{"formula": "(101)-oriented α-cristobalite SiO2 with a single-silanol surface concentration of 4.9 × 10¹⁴ cm⁻²", "case": "Mo atom (in a molecule with no bond to the surface; bonded to 4 N) of intact adsorbed Mo(NMe2)4, coverage 0.61 per nm²", "xc": "r2SCAN+rVV10", "smallest bonded Mo–N distance [Å]": 1.92, "longest Mo-N bond distance [Å]": 1.99, "height above the topmost non-hydrogen atom of the adsorbate-free surface [Å]": 3.2}